Computed values

TaMn₂ Laves phase, +1.6% biaxial (0001) strain at constant perpendicular cell length by DFT (LDA) -> DOS near E_F (about ±0.4 eV) 1.489 states/eV per atom
trigonal ordered SnS₀.₅Se₁.₅ (space group P3̄m1), +1% biaxial (0001) strain at constant perpendicular cell length by PBE+D3(BJ) -> orientationally averaged effective hole mass (harmonic average) 0.603 m_0, E(ε) − E(0) 2.010 meV atom⁻¹, average in-plane normal stress (+ tensile, − compressive) 1.312 GPa
tetragonal Ba₂AlTaO₆ (barium aluminum tantalate) (space group P4/mmm), (001) in-plane biaxial strain of -1% by DFT-PBEsol -> atomic volume 12.7 A^3/atom
AlInSeTe₂, atomically thin sheet by PW91 (remark: doubtful) -> E_vac − E_F 5.13 eV
beta-quartz silicon(IV) oxide, +3% biaxial (101̄0) strain at constant perpendicular cell length by Vashishta (force field) -> minimum optical phonon frequency ω_min at the Γ point (imaginary modes negative) -71.54 cm^-1
W4Ag (space group Fmmm) by DFT-PBEsol -> DOS near E_F (about ±0.2 eV) 0.547 states/eV per atom
BiSb₃Se₃Te₃, atomically thin sheet by rVV10 -> calculated energy gap 0.82 eV
Hf2ZrSiO8 (space group Amm2) by DFT-PBEsol -> formation energy from the elements -3.13 eV/atom